First-principles data

H4PtSr [Immm, orthorhombic] (+2.25% shear, axes [001] and [100]) was studied in PBEsol, where its harmonic average of the effective mass of holes over crystal directions equals 0.422 m0, its strain energy E_s equals 0.275 meV per atom and its σ_shear equals 0.332 GPa.
Within SOGGA11, GaBr2 [C2/m] (at 1.5 GPa) is found to have a harmonic average of the effective mass of holes over crystal directions of 0.979 m0 and a median energy of optical transitions of 7.041 eV.